MoPu3Na4N8 in No. 8 | r2SCAN | spontaneous magnetization 0.52 T
MnCrZr in No. 74 | r2SCAN | spontaneous magnetization 0.006 T | spin polarization of the density of states at the Fermi level 12 %
HgNa2F6 in No. 58 | r2SCAN | spontaneous magnetization 0.16 T
VPbCsBr6 in No. 5 | r2SCAN+U+rVV10 | spontaneous magnetization 0.066 T